First-principles data

At the PET-MAD-S 1.6 (machine-learned potential) level, CaSrBiAsO6 (R3) shows an elastic constant C44 of 47.14 GPa, a Poisson's ratio (Hill average) of 0.319, a longitudinal speed of sound in a polycrystal of 5.739 km/s, a transverse speed of sound in a polycrystal of 2.956 km/s and an elastic Debye temperature of 415.9 K.

At the MACE-MPA-0 (machine-learned potential) level, TaZnGaAl (I$\bar{4}$m2) shows an elastic constant C44 of 90.83 GPa, a Poisson's ratio (Hill average) of 0.243, a longitudinal speed of sound in a polycrystal of 5.319 km/s, a transverse speed of sound in a polycrystal of 3.099 km/s and an elastic Debye temperature of 411.4 K.

At the PET-OMAD-S (machine-learned potential) level, B$_3$Al$_4$P$_3$As$_4$ (R3m) shows an elastic constant C44 of 46.00 GPa, a Poisson's ratio (Hill average) of 0.265, a Vickers hardness (empirical estimate) of 7.612 GPa, a longitudinal speed of sound in a polycrystal of 6.665 km/s, a transverse speed of sound in a polycrystal of 3.767 km/s and an elastic Debye temperature of 477.8 K.

According to PET-MAD-S 1.6 (machine-learned potential), CuGa$_3$Bi$_2$Te$_2$ (P$\bar{4}$m2) has an elastic constant C44 of 35.24 GPa, a Poisson's ratio (Hill average) of 0.268, a longitudinal speed of sound in a polycrystal of 3.480 km/s, a transverse speed of sound in a polycrystal of 1.958 km/s and an elastic Debye temperature of 209.3 K.

According to MACE-MPA-0 (machine-learned potential), AlScZr$_2$ (P4mm) has an elastic constant C44 of 60.61 GPa, a Poisson's ratio (Hill average) of 0.322, a longitudinal speed of sound in a polycrystal of 5.197 km/s, a transverse speed of sound in a polycrystal of 2.660 km/s and an elastic Debye temperature of 319.2 K.

At the PBEsol level, La2InTe (P4/mmm) shows an elastic constant C44 of 12.33 GPa, a Drude plasma energy (mean over directions) of 3.137 eV, a Drude plasma energy (in the basal plane) of 2.948 eV, a Drude plasma energy (along c) of 3.485 eV, a resistivity times mean free path, ρλ (mean over directions) of 21.31 10⁻¹⁶ Ω m² and a resistivity times mean free path, ρλ (in the basal plane) of 23.16 10⁻¹⁶ Ω m².

According to PET-OMAD-S (machine-learned potential), In$_2$Al$_2$PBi$_3$ (P$\bar{4}$m2) has an elastic constant C44 of 27.29 GPa, a Poisson's ratio (Hill average) of 0.295, a longitudinal speed of sound in a polycrystal of 3.374 km/s, a transverse speed of sound in a polycrystal of 1.820 km/s and an elastic Debye temperature of 191.5 K.

According to PET-OMAD-S (machine-learned potential), ordered In$_{0.5}$Al$_{0.5}$Ge (P4/mmm) (remark: doubtful: it relaxed to a cell whose proportions differ from the given one's by over 8%) has an elastic constant C44 of 15.17 GPa, a Poisson's ratio (Hill average) of 0.457, a longitudinal speed of sound in a polycrystal of 3.387 km/s, a transverse speed of sound in a polycrystal of 0.957 km/s and an elastic Debye temperature of 120.4 K.

At the PET-OMat-S (machine-learned potential) level, ordered Ta$_{0.5}$Nb$_{0.5}$Ru$_2$Rh (P4/mmm) shows an elastic constant C44 of 166.3 GPa, a Poisson's ratio (Hill average) of 0.298, a longitudinal speed of sound in a polycrystal of 5.724 km/s, a transverse speed of sound in a polycrystal of 3.069 km/s and an elastic Debye temperature of 415.7 K.

At the MACE-MPA-0 (machine-learned potential) level, Au$_3$TaSeTe$_3$ (R3m) shows an elastic constant C44 of 10.81 GPa, a Poisson's ratio (Hill average) of 0.305, a longitudinal speed of sound in a polycrystal of 2.194 km/s, a transverse speed of sound in a polycrystal of 1.163 km/s and an elastic Debye temperature of 124.2 K.

At the PET-OMAD-S (machine-learned potential) level, CuSiAsS (R3m) shows an elastic constant C44 of 30.91 GPa, a Poisson's ratio (Hill average) of 0.301, a longitudinal speed of sound in a polycrystal of 5.487 km/s, a transverse speed of sound in a polycrystal of 2.927 km/s and an elastic Debye temperature of 366.6 K.

At the PET-MAD-S 1.6 (machine-learned potential) level, LiBeAs (P6$_3$mc) shows an elastic constant C44 of 64.87 GPa, a Poisson's ratio (Hill average) of 0.140, a longitudinal speed of sound in a polycrystal of 6.396 km/s, a transverse speed of sound in a polycrystal of 4.137 km/s and an elastic Debye temperature of 569.3 K.

At the MACE-MPA-0 (machine-learned potential) level, GeHf2C3 (P3m1) shows an elastic constant C44 of 21.87 GPa, a Poisson's ratio (Hill average) of 0.374, a longitudinal speed of sound in a polycrystal of 4.686 km/s, a transverse speed of sound in a polycrystal of 2.103 km/s and an elastic Debye temperature of 288.3 K.

At the MACE-MPA-0 (machine-learned potential) level, LaIr$_2$Al$_3$ (P6/mmm) shows an elastic constant C44 of 62.72 GPa, a Poisson's ratio (Hill average) of 0.293, a longitudinal speed of sound in a polycrystal of 4.650 km/s, a transverse speed of sound in a polycrystal of 2.518 km/s and an elastic Debye temperature of 316.9 K.

According to PET-OMAD-S (machine-learned potential), CsLiS (P6$_3$/mmc) has an elastic constant C44 of 16.78 GPa, a Poisson's ratio (Hill average) of 0.285, a longitudinal speed of sound in a polycrystal of 3.314 km/s, a transverse speed of sound in a polycrystal of 1.819 km/s and an elastic Debye temperature of 202.3 K.

According to PET-OMAD-S (machine-learned potential), BaNbNO$_2$ (P4mm) has an elastic constant C44 of 85.99 GPa, a Poisson's ratio (Hill average) of 0.230, a longitudinal speed of sound in a polycrystal of 5.832 km/s, a transverse speed of sound in a polycrystal of 3.455 km/s and an elastic Debye temperature of 470.9 K.

At the PET-OMat-S (machine-learned potential) level, LaIr$_3$Ni$_2$ (P6/mmm) shows an elastic constant C44 of 82.55 GPa, a Poisson's ratio (Hill average) of 0.321, a longitudinal speed of sound in a polycrystal of 4.645 km/s, a transverse speed of sound in a polycrystal of 2.386 km/s and an elastic Debye temperature of 312.3 K.

According to MACE-MPA-0 (machine-learned potential), AgRh$_2$Si (P4/mmm) has an elastic constant C44 of 58.84 GPa, a Poisson's ratio (Hill average) of 0.329, a longitudinal speed of sound in a polycrystal of 4.804 km/s, a transverse speed of sound in a polycrystal of 2.425 km/s and an elastic Debye temperature of 332.0 K.

At the PET-OMAD-S (machine-learned potential) level, Y$_2$AuCuGe$_2$ (P3m1) shows an elastic constant C44 of 66.30 GPa, a Poisson's ratio (Hill average) of 0.272, a longitudinal speed of sound in a polycrystal of 4.471 km/s, a transverse speed of sound in a polycrystal of 2.503 km/s and an elastic Debye temperature of 309.2 K.

According to HSE06, BaLiMg$_2$ (P4/mmm) has an elastic constant C44 of 10.92 GPa.

At the MACE-MPA-0 (machine-learned potential) level, ordered Mg$_{0.2}$Hg$_{0.6}$Zn$_{0.2}$S (R3m) shows an elastic constant C44 of 15.59 GPa, a Poisson's ratio (Hill average) of 0.351, a longitudinal speed of sound in a polycrystal of 3.650 km/s, a transverse speed of sound in a polycrystal of 1.751 km/s and an elastic Debye temperature of 200.7 K.

At the PBEsol level, NiGaSn (F-43m) shows an elastic constant C44 of 42.93 GPa, a Poisson's ratio (Hill average) of 0.319, a longitudinal speed of sound in a polycrystal of 4.484 km/s, a transverse speed of sound in a polycrystal of 2.314 km/s and an elastic Debye temperature of 299.6 K.

At the PET-OMat-S (machine-learned potential) level, BeMn$_3$Se$_4$ (R3m) (remark: not the ground state) shows an elastic constant C44 of 12.96 GPa, a Poisson's ratio (Hill average) of 0.349, a longitudinal speed of sound in a polycrystal of 4.032 km/s, a transverse speed of sound in a polycrystal of 1.943 km/s and an elastic Debye temperature of 226.3 K.

According to PET-MAD-S 1.6+D3(BJ) (machine-learned potential), In$_3$Ga$_3$Sb$_4$As$_2$ (P3m1) has an elastic constant C44 of 21.27 GPa, a Poisson's ratio (Hill average) of 0.285, a Vickers hardness (empirical estimate) of 3.845 GPa, a longitudinal speed of sound in a polycrystal of 3.880 km/s, a transverse speed of sound in a polycrystal of 2.128 km/s and an elastic Debye temperature of 229.1 K.

At the MACE-MPA-0 (machine-learned potential) level, AgNi$_2$VS$_4$ (P$\bar{4}$2m) shows an elastic constant C44 of 6.33 GPa, a Poisson's ratio (Hill average) of 0.318, a longitudinal speed of sound in a polycrystal of 3.320 km/s, a transverse speed of sound in a polycrystal of 1.714 km/s and an elastic Debye temperature of 207.1 K.

According to SevenNet-l3i5 (machine-learned potential), WTaMoRu (P4mm) has an elastic constant C44 of 80.97 GPa, a Poisson's ratio (Hill average) of 0.407, a longitudinal speed of sound in a polycrystal of 4.808 km/s, a transverse speed of sound in a polycrystal of 1.905 km/s and an elastic Debye temperature of 254.6 K.

At the PET-MAD-S 1.6 (machine-learned potential) level, InGa$_5$Sb$_3$As$_3$ (P3m1) shows an elastic constant C44 of 26.50 GPa, a Poisson's ratio (Hill average) of 0.255, a Vickers hardness (empirical estimate) of 4.842 GPa, a longitudinal speed of sound in a polycrystal of 4.232 km/s, a transverse speed of sound in a polycrystal of 2.428 km/s and an elastic Debye temperature of 268.3 K.

At the PET-MAD-S 1.6 (machine-learned potential) level, ordered In$_{0.75}$Al$_{0.25}$As$_{0.75}$Sb$_{0.25}$ (R3m) shows an elastic constant C44 of 22.53 GPa, a Poisson's ratio (Hill average) of 0.303, a Vickers hardness (empirical estimate) of 3.710 GPa, a longitudinal speed of sound in a polycrystal of 4.080 km/s, a transverse speed of sound in a polycrystal of 2.168 km/s and an elastic Debye temperature of 236.1 K.

According to SevenNet-l3i5 (machine-learned potential), K$_2$AlF$_6$ (P$\bar{3}$m1) has an elastic constant C44 of 10.56 GPa, a Poisson's ratio (Hill average) of 0.295, a longitudinal speed of sound in a polycrystal of 3.973 km/s, a transverse speed of sound in a polycrystal of 2.142 km/s and an elastic Debye temperature of 291.7 K.

At the r²SCAN level, Rb$_4$TlBr$_5$ (I4) shows an elastic constant C44 of 3.65 GPa, a highest zone-centre vibration of the computed cell of 96.31 cm⁻¹, a Poisson's ratio (Hill average) of 0.300, a longitudinal speed of sound in a polycrystal of 2.507 km/s, a transverse speed of sound in a polycrystal of 1.341 km/s and an elastic Debye temperature of 129.8 K.

At the PBEsol level, BeCu2GeTe4 (I-4) shows an elastic constant C44 of 37.83 GPa, a Poisson's ratio (Hill average) of 0.289, a longitudinal speed of sound in a polycrystal of 4.040 km/s, a transverse speed of sound in a polycrystal of 2.202 km/s and an elastic Debye temperature of 250.1 K.

According to PET-OMAD-S (machine-learned potential), TlCu$_3$S$_2$ (P$\bar{3}$m1) has an elastic constant C44 of 18.64 GPa, a Poisson's ratio (Hill average) of 0.288, a longitudinal speed of sound in a polycrystal of 2.359 km/s, a transverse speed of sound in a polycrystal of 1.288 km/s and an elastic Debye temperature of 153.3 K.